Relaxed structures from a DFT study of these cases:
- an O vacancy with added 2 H near the interface of Al2SiO5 on GaN(0001)
- an O vacancy near the interface of Al2SiO5 on GaN(0001)

They can include metastable forms and reference structures, such as a clean host or a free molecule. Learned potentials proposed many of the starting structures, and made any amorphous part.

A periodic cell (Al30Ga75H6N75O75Si15, charge +2), relaxed in r2SCAN:
276
Lattice="11.4785 0 0 -0.4415 11.47 0 0.5053 -0.5656 23.5528" pbc="T T T"
N 3.59 0.924 0.033
N 7.238 8.607 0.049
N 0.992 10.134 0.038
N 0.474 1.661 0.067
N 2.705 3.959 0.083
N 8.078 5.55 0.075
N 10.279 7.841 0.056
N 9.381 10.87 0.084
Ga 8.457 0.713 0.52
Ga 5.387 1.496 0.497
Ga 7.574 3.74 0.574
Ga 4.516 4.516 0.579
Ga 1.422 5.29 0.633
Ga 9.876 6.006 0.621
Ga 6.7 6.826 0.634
Ga 3.641 7.529 0.556
Ga 5.85 9.831 0.58
Ga 2.811 10.558 0.606
Ga 2.25 2.192 0.699
Ga 10.7 2.998 0.677
Ga 0.582 8.328 0.655
Ga 8.94 9.077 0.731
Ga -0.33 11.376 0.727
N 8.473 0.686 2.496
N 5.403 1.448 2.48
N 7.601 3.742 2.531
N 3.623 7.558 2.544
N 5.852 9.882 2.541
N 2.298 2.192 2.624
N 10.695 2.978 2.614
N 4.519 4.496 2.552
N 1.431 5.292 2.585
N 9.83 6.037 2.578
N 6.729 6.809 2.59
N 0.565 8.33 2.591
N 8.951 9.098 2.648
N 2.761 10.618 2.565
N -0.343 11.377 2.645
Ga 6.717 0.189 3.183
Ga 3.652 0.925 3.203
Ga 8.913 2.466 3.189
Ga 5.837 3.228 3.175
Ga 2.759 3.997 3.2
Ga 11.148 4.768 3.228
Ga 8.051 5.527 3.196
Ga 4.954 6.284 3.182
Ga 1.887 7.06 3.237
Ga 10.279 7.814 3.24
Ga 7.161 8.592 3.216
Ga 4.083 9.339 3.186
Ga 1.006 10.112 3.242
Ga 9.354 10.895 3.237
Ga 0.535 1.697 3.264
N 8.927 2.465 5.149
N 5.842 3.231 5.138
N 4.957 6.288 5.146
N 6.725 0.186 5.152
N 3.642 0.932 5.168
N 0.542 1.695 5.213
N 2.755 3.991 5.165
N 11.149 4.76 5.179
N 8.055 5.524 5.159
N 1.877 7.063 5.187
N 10.274 7.829 5.193
N 7.162 8.593 5.174
N 4.08 9.351 5.154
N 0.994 10.121 5.194
N 9.368 10.892 5.187
Ga 11.578 -0.092 5.836
Ga 8.488 0.693 5.809
Ga 5.399 1.46 5.795
Ga 2.317 2.209 5.811
Ga 10.689 2.977 5.8
Ga 7.604 3.738 5.782
Ga 4.522 4.508 5.785
Ga 1.44 5.273 5.798
Ga 9.823 6.038 5.792
Ga 6.717 6.799 5.78
Ga 3.653 7.567 5.798
Ga 0.565 8.341 5.83
Ga 8.931 9.1 5.803
Ga 5.836 9.868 5.797
Ga 2.762 10.619 5.82
N 7.609 3.736 7.747
N 9.835 6.041 7.747
N 6.717 6.796 7.742
N 11.57 -0.099 7.811
N 8.501 0.695 7.772
N 5.39 1.473 7.757
N 2.307 2.204 7.787
N 10.692 2.978 7.763
N 4.522 4.509 7.751
N 1.445 5.277 7.754
N 3.659 7.564 7.752
N 0.58 8.358 7.792
N 8.935 9.097 7.766
N 5.834 9.873 7.763
N 2.755 10.616 7.795
Ga 8.057 5.529 8.336
Ga 6.721 0.201 8.354
Ga 3.641 0.925 8.405
Ga 0.524 1.695 8.387
Ga 8.932 2.481 8.406
Ga 5.845 3.256 8.398
Ga 2.763 4.002 8.38
Ga 11.162 4.761 8.355
Ga 4.956 6.284 8.406
Ga 1.904 7.061 8.387
Ga 10.285 7.833 8.363
Ga 7.162 8.58 8.366
Ga 4.075 9.329 8.425
Ga 9.351 10.87 8.433
Ga 0.998 10.138 8.471
N 6.709 0.234 10.297
N 11.18 4.758 10.326
N 8.083 5.541 10.279
N 1.922 7.059 10.331
N 10.324 7.828 10.313
N 7.147 8.571 10.324
N 3.633 0.923 10.387
N 0.498 1.689 10.364
N 8.941 2.495 10.397
N 5.849 3.274 10.38
N 2.753 3.999 10.356
N 4.955 6.261 10.383
N 4.078 9.305 10.392
N 9.305 10.861 10.431
N 0.988 10.172 10.509
Ga 9.85 6.053 10.822
Ga 5.391 1.481 10.923
Ga 2.277 2.207 10.868
Ga 1.459 5.302 10.932
Ga 6.729 6.778 10.897
Ga 0.606 8.321 10.945
Ga 5.847 9.889 10.873
Ga 11.489 -0.067 11.041
Ga 8.437 0.72 10.983
Ga 10.706 3.006 10.966
Ga 7.621 3.796 11.002
Ga 4.499 4.508 11.033
Ga 8.92 9.018 11.011
Ga 3.661 7.529 11.122
Ga 2.822 10.6 11.113
H 8.985 8.631 12.494
H 7.693 3.964 12.594
O 6.02 10.366 12.625
O 2.173 2.128 12.744
O 9.866 5.763 12.723
O 6.876 6.451 12.736
O 5.329 1.68 12.842
O 1.022 8.154 12.766
O 11.067 0.382 12.919
O 8.27 0.984 12.912
O 11.062 3.174 12.897
O 4.174 4.141 12.912
O 1.259 5.444 12.851
O 3.639 7.1 12.923
O 3.34 10.46 12.888
Al 11.212 4.848 13.439
Al 0.577 1.796 13.519
Al 8.323 5.751 13.549
Al 3.766 2.27 13.596
Al 6.731 1.204 13.761
Al 2.183 6.687 13.772
Al 9.547 0.167 13.914
Si 6.487 9.99 14.073
O 8.139 10.06 14.054
Si 0.582 8.807 14.18
Al 6.296 7.047 14.348
Si 4.265 4.763 14.437
O 10.517 8.922 14.425
O 1.357 10.191 14.442
Si 2.869 10.814 14.367
O 3.38 0.916 14.647
O 8.117 7.133 14.701
O 5.9 8.673 14.727
H 7.706 3.314 14.817
O 8.597 4.501 14.824
O 5.559 5.575 14.865
Al 8.909 8.686 14.931
O 6.473 -0.149 14.982
O 7.071 2.511 14.989
O 4.059 3.256 15.126
O 2.956 5.534 15.089
O 1.142 7.521 15.088
O 0.702 1.704 15.201
O 11.114 5.242 15.208
O 9.579 0.785 15.491
O 3.612 10.319 15.821
Si 9.7 4.753 15.977
Al 0.094 6.735 16.44
O 8.743 9.37 16.456
Al 5.61 -0.354 16.636
Al 1.046 0.782 16.561
Si 6.613 2.456 16.602
O 5.274 1.521 16.694
Al 3.518 2.444 16.732
O 10.064 3.343 16.722
O 0.766 10.542 16.846
O 1.807 3.507 16.887
O 9.636 6.104 16.901
Al 2.807 5.078 16.959
Al 9.473 1.398 17.075
O 6.59 3.924 17.164
O 2.667 0.971 17.291
O 7.694 1.568 17.449
O 1.456 6.164 17.414
O 11.145 8.125 17.405
Al 2.66 10.637 17.392
Al 11.711 3.231 17.574
O 4.014 3.889 17.738
O 3.876 6.61 17.67
O 6.702 6.771 17.652
O 6.523 10.193 17.663
O 11.307 1.388 17.84
Si 8.144 9.759 17.848
Si 0.38 9.41 17.964
Al 8.4 6.727 18.231
O 2.022 9.052 18.186
O 4.217 10.853 18.197
O 9.322 -0.219 18.293
Si 5.325 6.917 18.475
Al 2.401 7.317 18.459
Al 5.562 4.107 18.594
O 8.372 8.46 18.793
O 11.287 4.122 18.989
O 9.175 2.52 19.203
O 8.809 5.282 19.23
O 4.997 8.34 19.175
Al 5.442 10.088 19.203
O 11.212 10.204 19.173
Al 10.748 0.177 19.273
Al 7.555 1.72 19.379
O 5.399 5.618 19.517
O 6.212 2.814 19.579
Si 9.765 4.048 19.561
O 7.073 0.075 19.953
O 2.054 6.949 20.057
O 10.679 0.916 20.915
O 5.34 10.016 21.067
O 10.148 3.739 21.181
O 1.723 -0.387 21.284
O 7.725 2.025 21.275
O 1.426 2.565 21.303
O 2.329 4.726 21.314
O 9.375 7.307 21.279
O 6.344 7.519 21.338
O 8.039 9.854 21.325
O 4.632 2.636 21.386
O 0.234 5.991 21.45
O 0.233 8.627 21.441
O 2.925 9.038 21.359
Si 6.261 2.95 21.513
O 6.703 4.493 21.463
Al 5.678 5.891 21.511
Si 2.438 6.352 21.5
O 4.061 6.689 21.485
Si 6.747 10.786 21.477
Al 9.466 2.124 21.623
Al 0.464 4.222 21.597
Al 4.601 8.45 21.58
Al 7.926 8.141 21.706
Al 0.846 0.99 21.768
Al 3.064 3.204 21.789
Si 10.86 7.3 21.848
Si 1.511 9.581 21.816
H 4.042 0.353 22.565
H 8.539 5 22.607
H 9.892 10.226 22.618
N 7.179 -0.338 23.243
N 6.334 2.69 23.395
N 2.317 6.519 23.366
N 9.47 1.93 23.476
N 11.686 4.159 23.518
N 5.48 5.718 23.524
N 4.628 8.739 23.514

A periodic cell (Al30Ga75H6N75O75Si15), relaxed in r2SCAN:
276
Lattice="11.4785 0 0 -0.4415 11.47 0 0.5053 -0.5656 23.5528" pbc="T T T"
N 3.594 0.923 0.018
N 0.479 1.659 0.048
N 10.285 7.837 0.031
N 7.249 8.614 0.043
N 1.001 10.131 0.02
N 2.71 3.961 0.068
N 8.081 5.55 0.06
N 9.388 10.871 0.066
Ga 8.458 0.711 0.519
Ga 5.39 1.498 0.493
Ga 7.574 3.736 0.572
Ga 4.52 4.512 0.58
Ga 1.427 5.289 0.627
Ga 9.882 6.002 0.615
Ga 3.643 7.535 0.581
Ga 0.59 8.324 0.64
Ga 5.858 9.841 0.586
Ga 2.816 10.562 0.61
Ga 2.254 2.191 0.695
Ga 10.704 2.995 0.671
Ga 6.72 6.834 0.651
Ga 8.953 9.082 0.729
Ga -0.325 11.376 0.721
N 8.473 0.682 2.488
N 5.402 1.447 2.469
N 7.6 3.739 2.524
N 4.519 4.495 2.543
N 3.621 7.555 2.545
N 5.851 9.88 2.538
N 2.297 2.191 2.615
N 10.695 2.975 2.603
N 1.43 5.29 2.572
N 9.832 6.033 2.565
N 6.732 6.808 2.591
N 0.567 8.326 2.571
N 8.955 9.096 2.64
N 2.76 10.616 2.559
N -0.341 11.374 2.634
Ga 6.717 0.19 3.186
Ga 3.653 0.926 3.209
Ga 8.913 2.46 3.194
Ga 5.836 3.221 3.181
Ga 2.758 3.995 3.204
Ga 11.148 4.762 3.229
Ga 8.056 5.52 3.2
Ga 4.955 6.28 3.191
Ga 1.882 7.055 3.24
Ga 10.282 7.809 3.237
Ga 7.164 8.594 3.225
Ga 4.083 9.341 3.195
Ga 1.005 10.108 3.243
Ga 9.354 10.896 3.242
Ga 0.534 1.695 3.267
N 6.721 0.18 5.15
N 5.837 3.22 5.14
N 4.953 6.279 5.147
N 3.639 0.929 5.17
N 0.538 1.692 5.211
N 8.925 2.453 5.152
N 2.749 3.987 5.163
N 11.146 4.751 5.176
N 8.056 5.514 5.156
N 1.87 7.055 5.185
N 10.274 7.82 5.183
N 7.161 8.588 5.176
N 4.074 9.346 5.153
N 0.988 10.115 5.191
N 9.364 10.89 5.188
Ga 11.574 -0.095 5.847
Ga 8.478 0.683 5.829
Ga 5.397 1.448 5.813
Ga 2.312 2.205 5.821
Ga 10.683 2.969 5.814
Ga 7.6 3.726 5.786
Ga 4.516 4.496 5.791
Ga 1.434 5.264 5.808
Ga 9.823 6.032 5.796
Ga 6.717 6.79 5.78
Ga 3.645 7.562 5.799
Ga 0.558 8.337 5.838
Ga 8.935 9.095 5.803
Ga 5.829 9.866 5.801
Ga 2.755 10.616 5.828
N 7.6 3.72 7.747
N 9.833 6.037 7.75
N 6.712 6.783 7.74
N 11.56 -0.1 7.821
N 8.477 0.678 7.801
N 5.387 1.454 7.782
N 2.294 2.201 7.796
N 10.678 2.97 7.78
N 4.51 4.492 7.755
N 1.432 5.267 7.766
N 3.642 7.558 7.751
N 0.567 8.352 7.798
N 8.939 9.092 7.759
N 5.817 9.862 7.764
N 2.742 10.613 7.799
Ga 8.059 5.507 8.323
Ga 7.163 8.581 8.336
Ga 6.701 0.169 8.407
Ga 3.626 0.921 8.419
Ga 0.516 1.691 8.413
Ga 8.917 2.466 8.426
Ga 5.839 3.241 8.41
Ga 2.751 3.994 8.401
Ga 11.149 4.753 8.379
Ga 4.939 6.274 8.384
Ga 1.888 7.053 8.395
Ga 10.276 7.826 8.379
Ga 4.058 9.324 8.433
Ga 9.347 10.86 8.449
Ga 0.988 10.134 8.486
N 8.082 5.509 10.264
N 1.903 7.047 10.34
N 10.314 7.819 10.338
N 7.162 8.563 10.274
N 6.674 0.168 10.389
N 3.613 0.924 10.397
N 0.485 1.687 10.4
N 8.919 2.473 10.42
N 5.841 3.257 10.392
N 2.742 3.998 10.389
N 11.156 4.755 10.36
N 4.944 6.256 10.361
N 4.051 9.294 10.399
N 9.298 10.847 10.45
N 0.978 10.168 10.533
Ga 6.733 6.776 10.76
Ga 5.368 1.468 10.948
Ga 2.265 2.203 10.905
Ga 9.822 6.049 10.852
Ga 5.83 9.811 10.926
Ga 8.42 0.695 10.998
Ga 10.681 2.997 10.991
Ga 7.607 3.78 11.036
Ga 4.499 4.505 11.026
Ga 1.438 5.297 10.958
Ga 0.6 8.321 10.953
Ga 8.906 9.009 11.021
Ga 11.475 -0.073 11.076
Ga 3.646 7.52 11.108
Ga 2.812 10.606 11.123
H 8.913 8.624 12.513
H 7.672 3.943 12.62
O 6.853 6.402 12.628
O 5.93 9.609 12.726
O 2.165 2.18 12.796
O 9.762 5.811 12.768
O 1.064 8.178 12.789
O 8.166 0.864 12.914
O 5.289 1.664 12.854
O 11.021 3.204 12.936
O 4.256 4.2 12.949
O 1.196 5.474 12.884
O 3.625 7.047 12.896
O 3.366 10.605 12.909
O 11.009 0.413 12.954
H 6.01 6.578 13.077
Al 0.54 1.825 13.54
Al 11.131 4.89 13.451
Al 3.78 2.342 13.623
Al 8.209 5.769 13.639
Al 6.695 1.256 13.823
Al 2.168 6.707 13.76
Al 9.481 0.162 13.932
O 8.079 10.045 14.128
Si 0.611 8.856 14.185
Si 6.424 9.823 14.188
O 10.539 8.953 14.414
O 1.351 10.266 14.42
Si 2.861 10.912 14.383
Si 4.337 4.846 14.463
O 3.373 1.014 14.736
O 8.098 7.165 14.803
O 6.356 -0.217 14.892
O 8.596 4.598 14.878
O 5.625 5.72 14.874
Al 8.94 8.722 14.928
O 7.002 2.456 14.984
O 2.999 5.583 15.103
O 1.161 7.574 15.114
O 0.67 1.697 15.223
O 4.111 3.336 15.16
O 11.133 5.276 15.239
O 5.98 8.686 15.232
O 9.576 0.73 15.526
Al 6.483 7.07 15.603
O 3.566 10.353 15.823
Si 9.702 4.767 15.979
Al 0.118 6.739 16.43
Si 6.614 2.478 16.513
O 8.816 9.297 16.512
Al 5.596 -0.344 16.605
Al 1.018 0.755 16.564
Al 3.541 2.392 16.701
O 10.073 3.345 16.706
O 5.26 1.521 16.753
O 1.795 3.489 16.84
O 0.743 10.511 16.841
Al 2.786 5.027 16.923
O 9.654 6.11 16.938
Al 9.445 1.469 17.048
O 6.553 3.936 17.148
O 2.631 0.956 17.323
O 7.68 1.602 17.443
O 1.471 6.142 17.402
O 6.669 6.847 17.387
Al 2.652 10.639 17.402
Al 11.712 3.216 17.546
O 11.166 8.081 17.472
O 3.886 6.641 17.634
O 6.548 10.227 17.644
O 11.292 1.384 17.842
O 3.971 3.874 17.764
Si 8.147 9.768 17.852
Si 0.379 9.4 17.984
O 2.024 9.05 18.2
O 4.22 10.829 18.184
O 9.305 -0.236 18.323
Al 8.506 6.735 18.25
Si 5.321 6.938 18.415
Al 2.385 7.305 18.438
Al 5.544 4.074 18.57
O 8.288 8.426 18.792
O 11.284 4.128 18.953
O 5.105 8.358 19.102
O 9.177 2.528 19.163
O 8.804 5.284 19.238
Al 5.471 10.121 19.185
O 11.2 10.206 19.177
Al 10.74 0.188 19.26
Al 7.548 1.729 19.34
O 5.557 5.655 19.381
Si 9.773 4.038 19.546
O 6.206 2.817 19.584
O 7.045 0.091 19.938
O 2.067 6.926 20.039
O 10.684 0.917 20.903
O 5.339 10.008 21.045
O 7.736 2.037 21.246
O 10.152 3.723 21.159
O 9.378 7.344 21.244
O 1.738 -0.396 21.264
O 1.428 2.562 21.283
O 2.332 4.724 21.299
O 6.355 7.533 21.346
O 2.934 9.009 21.341
O 8.032 9.87 21.292
O 4.624 2.624 21.368
O 6.679 4.498 21.437
O 11.665 5.97 21.401
O 4.102 6.67 21.417
O 0.254 8.612 21.414
Si 6.255 2.946 21.49
Si 2.48 6.347 21.483
Si 6.737 10.801 21.465
Al 9.469 2.114 21.625
Al 0.464 4.221 21.591
Al 5.715 5.913 21.596
Al 4.616 8.454 21.602
Al 7.935 8.166 21.71
Al 0.855 0.982 21.753
Al 3.062 3.198 21.78
Si 10.861 7.295 21.826
Si 1.524 9.571 21.804
H 4.047 0.355 22.55
H 8.542 5.001 22.592
H 9.899 10.232 22.6
N 7.177 -0.333 23.223
N 2.334 6.522 23.328
N 6.334 2.693 23.37
N 9.473 1.929 23.468
N 11.692 4.158 23.501
N 5.491 5.729 23.536
N 4.634 8.736 23.511

A periodic cell (Al30Ga75H6N75O75Si15), relaxed in r2SCAN:
276
Lattice="11.4785 0 0 -0.4415 11.47 0 0.5053 -0.5656 23.5528" pbc="T T T"
N 3.59 0.921 0.015
N 10.276 7.835 0.036
N 7.236 8.605 0.034
N 0.993 10.129 0.02
N 0.473 1.657 0.052
N 2.702 3.957 0.07
N 8.078 5.545 0.058
N 9.382 10.866 0.068
Ga 8.454 0.705 0.522
Ga 5.387 1.492 0.49
Ga 7.571 3.736 0.573
Ga 4.514 4.512 0.573
Ga 1.418 5.286 0.628
Ga 9.875 6.001 0.615
Ga 6.702 6.823 0.629
Ga 3.64 7.526 0.556
Ga 0.579 8.324 0.644
Ga 5.849 9.832 0.576
Ga 2.812 10.556 0.6
Ga 2.25 2.188 0.693
Ga 10.701 2.993 0.676
Ga 8.94 9.074 0.723
Ga -0.331 11.372 0.72
N 8.473 0.682 2.489
N 5.403 1.447 2.466
N 7.6 3.74 2.523
N 4.518 4.495 2.538
N 3.621 7.554 2.532
N 5.851 9.88 2.531
N 2.296 2.189 2.612
N 10.695 2.976 2.606
N 1.429 5.289 2.573
N 9.83 6.033 2.566
N 6.728 6.807 2.578
N 0.565 8.327 2.575
N 8.951 9.095 2.635
N 2.76 10.615 2.552
N -0.342 11.374 2.633
Ga 6.716 0.188 3.182
Ga 3.653 0.924 3.2
Ga 8.912 2.463 3.191
Ga 5.836 3.224 3.175
Ga 2.759 3.995 3.199
Ga 11.146 4.765 3.23
Ga 8.052 5.524 3.196
Ga 4.954 6.282 3.181
Ga 1.885 7.057 3.233
Ga 10.279 7.811 3.237
Ga 7.16 8.591 3.216
Ga 4.083 9.338 3.185
Ga 1.006 10.109 3.239
Ga 9.354 10.893 3.237
Ga 0.534 1.694 3.264
N 6.726 0.185 5.146
N 8.928 2.463 5.148
N 5.843 3.229 5.135
N 4.958 6.284 5.14
N 4.08 9.349 5.147
N 3.643 0.932 5.16
N 0.542 1.694 5.208
N 2.755 3.99 5.16
N 11.15 4.758 5.177
N 8.058 5.522 5.154
N 1.877 7.06 5.178
N 10.276 7.826 5.185
N 7.164 8.591 5.169
N 0.995 10.119 5.187
N 9.369 10.891 5.183
Ga 11.579 -0.094 5.841
Ga 8.489 0.691 5.814
Ga 5.4 1.458 5.798
Ga 2.318 2.207 5.814
Ga 10.689 2.974 5.807
Ga 7.605 3.736 5.787
Ga 4.523 4.504 5.787
Ga 1.441 5.271 5.8
Ga 9.824 6.037 5.796
Ga 6.719 6.797 5.779
Ga 3.652 7.566 5.795
Ga 0.565 8.34 5.831
Ga 8.934 9.099 5.803
Ga 5.836 9.869 5.797
Ga 2.763 10.62 5.822
N 6.716 6.796 7.74
N 3.656 7.565 7.748
N 11.569 -0.099 7.816
N 8.501 0.696 7.781
N 5.392 1.474 7.763
N 2.306 2.202 7.79
N 10.691 2.977 7.772
N 7.609 3.738 7.754
N 4.521 4.506 7.754
N 1.446 5.277 7.758
N 9.837 6.044 7.753
N 0.581 8.357 7.792
N 8.94 9.1 7.764
N 5.833 9.875 7.762
N 2.755 10.62 7.795
Ga 8.057 5.532 8.335
Ga 6.721 0.201 8.364
Ga 3.643 0.926 8.416
Ga 0.526 1.692 8.401
Ga 8.931 2.48 8.417
Ga 5.845 3.254 8.407
Ga 2.762 3.998 8.385
Ga 11.164 4.759 8.362
Ga 4.952 6.284 8.4
Ga 1.905 7.062 8.392
Ga 10.287 7.838 8.369
Ga 7.166 8.584 8.354
Ga 4.072 9.331 8.425
Ga 9.354 10.87 8.447
Ga 1 10.139 8.479
N 6.71 0.231 10.315
N 11.183 4.757 10.342
N 8.083 5.551 10.285
N 1.929 7.058 10.343
N 10.33 7.831 10.326
N 7.159 8.571 10.305
N 3.64 0.926 10.405
N 0.497 1.685 10.386
N 8.937 2.499 10.423
N 5.856 3.275 10.402
N 2.754 3.995 10.366
N 4.95 6.261 10.378
N 4.078 9.303 10.395
N 0.996 10.17 10.524
N 9.307 10.86 10.457
Ga 9.855 6.056 10.817
Ga 5.397 1.478 10.948
Ga 2.277 2.202 10.883
Ga 1.465 5.301 10.934
Ga 6.718 6.793 10.87
Ga 0.614 8.325 10.948
Ga 5.852 9.878 10.855
Ga 8.435 0.718 11.005
Ga 10.708 3.003 10.98
Ga 7.623 3.808 10.995
Ga 4.498 4.509 11.031
Ga 8.92 9.017 11.019
Ga 11.495 -0.074 11.07
Ga 3.669 7.532 11.126
Ga 2.827 10.602 11.121
H 8.943 8.602 12.503
H 7.708 4.067 12.613
O 6.025 10.249 12.62
O 9.853 5.765 12.736
O 6.837 6.495 12.719
O 2.168 2.148 12.77
O 1.047 8.152 12.784
O 8.251 0.984 12.943
O 5.335 1.684 12.877
O 11.051 3.188 12.935
O 4.179 4.149 12.924
O 1.267 5.457 12.871
O 3.667 7.114 12.943
O 3.351 10.482 12.909
O 11.058 0.395 12.965
Al 11.215 4.868 13.432
Al 0.572 1.809 13.54
Al 8.273 5.743 13.482
Al 3.769 2.281 13.604
Al 6.749 1.289 13.827
Al 2.198 6.707 13.769
Al 9.536 0.184 13.939
Si 6.492 9.996 14.083
O 8.148 10.07 14.077
Si 0.592 8.814 14.186
Al 6.281 7.069 14.339
Si 4.274 4.773 14.443
O 10.527 8.877 14.447
O 1.348 10.209 14.449
Si 2.865 10.834 14.376
O 3.363 0.936 14.676
O 8.116 7.102 14.679
O 8.564 4.502 14.85
O 5.938 8.688 14.799
H 7.923 3.612 14.883
O 5.57 5.586 14.87
Al 8.9 8.664 14.913
O 6.464 -0.139 14.975
O 7.1 2.554 15.016
O 4.064 3.269 15.138
O 2.966 5.545 15.1
O 1.174 7.541 15.106
O 0.692 1.722 15.229
O 11.08 5.28 15.208
O 9.584 0.771 15.531
O 3.605 10.329 15.829
Si 9.703 4.774 16.009
Al 0.119 6.755 16.426
O 8.748 9.321 16.459
Al 5.613 -0.34 16.631
Al 1.034 0.767 16.565
Si 6.613 2.465 16.574
O 5.261 1.529 16.702
Al 3.521 2.429 16.723
O 10.061 3.349 16.701
O 1.806 3.511 16.876
O 9.599 6.113 16.916
O 0.762 10.529 16.852
Al 2.81 5.069 16.956
Al 9.445 1.391 17.108
O 6.594 3.919 17.189
O 2.652 0.966 17.306
O 1.458 6.159 17.413
O 11.15 8.111 17.423
Al 2.662 10.638 17.399
O 7.661 1.546 17.451
Al 11.711 3.213 17.549
O 4.004 3.877 17.746
O 3.873 6.6 17.669
O 6.698 6.766 17.657
O 6.524 10.181 17.653
O 11.303 1.379 17.846
Si 8.141 9.74 17.839
Si 0.383 9.4 17.974
Al 8.386 6.72 18.25
O 2.026 9.047 18.192
O 4.222 10.855 18.197
O 9.318 -0.239 18.29
Si 5.321 6.907 18.475
Al 2.402 7.31 18.461
Al 5.552 4.093 18.599
O 8.362 8.453 18.802
O 11.278 4.114 18.955
O 9.173 2.505 19.137
O 8.802 5.264 19.233
O 4.989 8.336 19.16
Al 5.447 10.082 19.194
O 11.205 10.193 19.176
Al 10.742 0.167 19.271
Al 7.546 1.715 19.365
Si 9.763 4.026 19.539
O 5.393 5.609 19.513
O 6.205 2.805 19.585
O 7.064 0.073 19.939
O 2.045 6.938 20.057
O 10.674 0.907 20.907
O 5.342 10.008 21.052
O 7.739 2.029 21.25
O 10.147 3.703 21.151
O 1.716 -0.397 21.263
O 1.424 2.558 21.283
O 2.322 4.723 21.3
O 9.368 7.32 21.256
O 6.347 7.515 21.319
O 2.926 9.037 21.336
O 8.036 9.856 21.305
O 4.627 2.646 21.373
O 6.71 4.491 21.448
O 11.664 5.966 21.414
O 0.24 8.609 21.421
Si 6.261 2.949 21.502
Al 5.684 5.887 21.515
Si 2.454 6.346 21.495
O 4.069 6.686 21.464
Si 6.744 10.788 21.466
Al 9.468 2.105 21.639
Al 0.456 4.215 21.589
Al 4.602 8.449 21.576
Al 7.923 8.146 21.699
Al 0.847 0.983 21.758
Al 3.057 3.202 21.782
Si 10.852 7.289 21.83
Si 1.511 9.572 21.803
H 4.043 0.351 22.546
H 8.537 4.993 22.59
H 9.891 10.226 22.602
N 7.177 -0.337 23.224
N 2.313 6.516 23.341
N 6.333 2.686 23.374
N 9.469 1.924 23.477
N 11.684 4.152 23.501
N 5.48 5.716 23.508
N 4.628 8.734 23.498
